DFT results

Formula, Space group, Method, Cobalt site moment [μ_B], Rhodium site moment [μ_B], Palladium site moment [μ_B]
Co4RhPd, F-43m, r2SCAN, 2.09, 0.93, 0.30